DFT-r2SCAN run on Fe4Co8GaSi3 in R-3m finished: DOS at the Fermi level = 0.15 per eV per atom
DFT-r2SCAN run on AuZn2Sn4 in R-3m finished: DOS at the Fermi level = 0.28 per eV per atom
DFT-r2SCAN run on Zn₃Rh₃Sb in R3̄m finished: DOS at the Fermi level = 0.49 per eV per atom
DFT-r2SCAN run on FeRh4Zn2Ga in P4/mmm finished: DOS at the Fermi level = 0.33 per eV per atom